- Rb2SnCl4 (C2/m): PET-OMat-S (machine-learned potential) (remark: doubtful: it relaxed to a cell whose proportions differ from the given one's by over 8%) lowest optical phonon at the zone centre (negative if imaginary) -25.38 cm⁻¹
- trigonal ordered Sr0.25Ca0.75Ag (P3m1): r²SCAN volume 32.7 Å³/atom
- hexagonal FeZr2Si3 (P63/mmc): r²SCAN density of states within about 0.4 eV of the Fermi level 0.631 states/eV per atom
- tetragonal Tl2ZnTa (P4/mmm): BEEF-vdW (remark: without LO-TO splitting) highest zone-center phonon frequency 146 cm-1
- hexagonal Hf7P3 (P63mc): MS-PBEl density of states within about 0.4 eV of the Fermi level 0.787 states/eV per atom
- triclinic CsB3S5 (P1), [100] axis strained uniaxially by -1.5%: PBEsol volume 22.9 Å³/atom
- monoclinic C2I4O2Pt2 (C2/c), +1.6% (010) biaxial strain, out-of-plane dimension fixed: r2SCAN+D3(BJ) energy relative to the unstrained cell 0.917 meV/atom, mean in-plane stress, positive in tension 0.307 GPa
- monoclinic Sn4CdMgO6 (Pm), -1% biaxial strain parallel to (001): HSE06+D3(BJ) calculated band gap 0.50 eV